Calculated properties

formula, symmetry, method, result
Fe4 Sb1 Zr1, "F4̄3m, no. 216", r2SCAN, "electrons per atom (filled shells, Zr 4d) 3.3; band centre from the Fermi level (filled shells, Zr 4d) -2.54 eV; electrons per atom (filled shells, Fe 3d) 6.8; band centre from the Fermi level (filled shells, Fe 3d) -2.50 eV; electrons per atom (filled shells, Sb 5s) 1.6; band centre from the Fermi level (filled shells, Sb 5s) -10.68 eV"
Au2 Er5 Sb1, "I4/mcm, no. 140", r2SCAN, energy of formation -0.89 eV/atom
Pd6 V1 Zn1, "P4/mmm, no. 123", r2SCAN, quadrupole coupling size (Zn) 2.03 MHz; highest NQR line (Zn) 0.609 MHz
Mn2 O10 P3, "P1̄, no. 2", r2SCAN+U, electron density of states mass 6.0 m_e; effective density of conduction states at 300 K 3.7e+20 per cm³; distance to the next conduction band of its spin 0.06 eV; distance to the conduction bottom of the other spin 2.28 eV; hole mass 7.0 m_e; hole density of states mass 5.1 m_e
Ca4 Ni2 Zn3, "C2/m, no. 12", r2SCAN, field gradient Vzz (Ni) 3.09 ×10²¹ V/m²; field gradient's asymmetry (Ni) 0.92; quadrupole coupling size (Ni) 12.1 MHz; highest NQR line (Ni) 6.86 MHz
Ti6NbBi, Amm2, r2SCAN, density 6.71 g/cm³
O8 Pd3 Sb1, "R3̄m, no. 166", r2SCAN, energy of formation -0.65 eV/atom
Al3 Au2 Y1, "C2/m, no. 12", r2SCAN, energy of formation -0.69 eV/atom
In2ZrF6, P-3m1, r2SCAN+rVV10, quadrupole coupling size (Zr) 6.05 MHz; highest NQR line (Zr) 1.81 MHz; field gradient Vzz (F) 5.89 ×10²¹ V/m²; field gradient's asymmetry (F) 0.00
Ge1 Hg1 O4 Rb2, "I4̄, no. 82", r2SCAN, r2SCAN gap without the coupling 1.99 eV
Ca3 P4 Pd2, "C2/m, no. 12", r2SCAN, resistivity times mean free path along worst axis 63.6 ×10⁻¹⁶ Ω m²
Au1 Ge2 La1 Zn1, "I4̄m2, no. 119", r2SCAN, absorption of a small sphere in water (400 to 700 nm) 12 μm²/μm³; absorption of a small sphere in water (700 to 1350 nm) 5.2 μm²/μm³
iron(II) ultraphosphate (FeP₄O₁₁), "P2₁/c, no. 14", HSE06, sizes of the largest moments within atomic spheres (Fe) 3.50 μB
Nb3Ni2Pt3, Immm, r2SCAN, absorption of a small sphere in water (400 to 700 nm) 11 μm²/μm³; absorption of a small sphere in water (700 to 1350 nm) 3.8 μm²/μm³
F8 Zn2 Zr1, "C2/m, no. 12", r2SCAN, energy of formation -3.18 eV/atom
NaRa2PuO6, Fm-3m, r2SCAN, "sizes of spin moments (with spin-orbit coupling, Pu) 1.07 μB"